Calculated properties

tetragonal CaZrFe4Si4 [P4/mmm], Vac(Zr)^0 defect, 40-atom simulation cell; OFR2; spin polarisation near the Fermi level -37.34 %; largest spin moment on one atom 0.859 μB